DFT results

compound; space group; system; theory; remark; theoretical energy gap [eV]; observed
Hf5TiRh4; P4/mmm; (101) surface, 9.6 Å film; MVS; -; 0.00; -
(110)-oriented tetragonal Ti4Co5Ag surface; P4/mmm; 6.3 Å thick; HSE; -; 0.00; -
hexagonal MgSc2B6; P6/mmm; -; HSE03; -; 0.00; -
orthorhombic Sc4CSeS2; Cmmm; -; HISS; -; 0.00; -
(010)-oriented orthorhombic Na2PtTe2 surface; Cmc21; 11.4 Å thick; HSE12s; -; 1.15; -
(100)-oriented wurtzite-derived Mg2SbN3 surface; Cmc21; 5.1 Å thick; GGA-PBEsol; -; 1.30; -
orthorhombic Hf3Ti2NbCoSb2; Amm2; -; GGA-PBEsol; -; 0.00; -
tetragonal SrInAlS4; P4/nbm; -; HSE; -; 3.28; -
(100)-oriented tetragonal CaPt2AlSi surface; P4/nmm; 16.5 Å thick; HSE; -; 0.00; -
Y2TeS; P63/mmc; (11-20) surface, 10.0 Å film; GGA-PBEsol; -; 0.00; -
tetragonal Nb4Mo5; I4/mmm; -; rMS-RPBEl; -; 0.00; -
tetragonal Sc2Bi2TeSe; P4mm; -; GGA-PBEsol; -; 0.00; -
(100)-oriented tetragonal AgZn2GaS4 surface; I-42m; 13.7 Å thick; HSE; -; 2.30; -
NaNbO3; Pm-3m; -; MN12-SX; -; 3.32; band gap = 3.29 eV (cubic perovskite)
SbVO4; P21/c; (001) surface, 5.2 Å film; GGA-PBEsol; not the ground state; 1.57; -
rhombohedral Sc2SiS; R-3m; -; r²SCAN-L; -; 0.00; -